We ran GGA-PBEsol on a (11-20) slab of VHfCr2N4 (space group No. 160) (4.5 Å thick layer) and found that its magnetic moment per atom is 0.6 μB/atom.
We ran WC on Lu substituting for Ti in TiRh3 (space group Pm-3m) (25% Lu) and found that its DOS near E_F (about ±0.4 eV) is 0.957 states/eV per atom.
We ran GGA-PBEsol on Mg6W3O14N (space group P1) (far pair) (remark: doubtful: the reference from which the result counts may be unsound) and found that its pair binding energy (negative = bound) is 0.390 eV.
We ran r²SCAN+SOC on a (100) slab of AuSrP (space group No. 71) (6.4 Å thick layer) (remark: doubtful: it includes the strain energy of another functional's geometry) and found that its surface energy σ is 1.0 J m⁻².
When Ti3SnO8 (space group P2) is calculated with GGA-PBEsol, the calculated largest eigenvalue gap in the neighborhood of the Fermi level is 2.410 eV and the calculated highest occupied to lowest unoccupied eigenvalue gap is 2.410 eV.
We ran GGA-PBEsol on AlIn2PSb2 (space group No. 119) and found that its average volume per atom is 30 Å3/atom.
When Cu5ScY4 (space group No. 123) is calculated with r²SCAN, the average volume per atom is 20 Å3/atom.
When ZrHfI2Br2Cl2 (space group No. 5) is calculated with rev-vdW-DF2, the mixing energy relative to HfZrI4Cl2 and HfZrBr4Cl2 in the C2 structure is 0.245 meV/atom.